- HF(ads) on a-SiO2, OH site density 4.1 /nm², not dissociated, surface concentration 0.69E14 cm-2: rev-vdW-DF2//r2SCAN+rVV10 (remark: the same calculation in r2SCAN+rVV10 missed its lab check; one small patch, and a learned potential made the glass; the surface is metastable, as it has a lower form) ΔE_ads (negative means binding) -0.69 eV
- H2O adsorbed on bare monoclinic HfO2(-111), coverage 0.76 per nm², intact: RPBE-D3//r2SCAN+rVV10 (remark: at best metastable, as a reacted form is lower in r2SCAN+rVV10) ΔE_ads (negative means binding) -1.08 eV
- GaMe3 adsorbed on Si(100)-(2×1), with one NH2 and one H on each dimer, and every NH2 on the same side of the row, coverage 0.85 per nm², intact: rev-vdW-DF2//r2SCAN+rVV10 (remark: not checked against measurements) ΔE_ads (negative means binding) -0.86 eV
- HexSH adsorbed on Ru(0001), with a quarter layer of O in hcp hollows (2×2), not dissociated, surface concentration 0.99E14 cm-2: r2SCAN+rVV10 (remark: not checked against measurements) ΔE_ads (negative means binding) -2.22 eV
- CO adsorbed on hydroxylated α-Al2O3(0001), with 15.3 bridging OH per nm², coverage 0.73 per nm², intact: HSE06-D3//r2SCAN+rVV10 (remark: not checked against measurements) ΔE_ads (negative means binding) -0.24 eV
- BHCl2 adsorbed on Mo(321): r2SCAN+rVV10//rev-vdW-DF2 (remark: the same calculation in rev-vdW-DF2 missed its lab check; some starts fell apart, so it may be short-lived) binding energy to the surface (negative if bound) -2.79 eV, formation energy referenced to gas-phase HCl, BH3 and H2 -4.56 eV
- Al(C2H5)2Cl adsorbed on Al/Ni-terminated NiAl(110): r2SCAN+rVV10//rev-vdW-DF2 (remark: the same calculation in rev-vdW-DF2 missed its lab check) binding energy to the surface (negative if bound) -1.47 eV, formation energy referenced to solid Al and gas-phase CH4, HCl and H2 0.55 eV
- H2S adsorbed on bare β-Si3N4(0001), coverage 0.67 per nm², intact: rev-vdW-DF2//r2SCAN+rVV10 (remark: not checked against measurements; the surface is metastable, as it has a lower form; at best metastable, as a reacted form is lower in r2SCAN+rVV10) ΔE_ads (negative means binding) -1.42 eV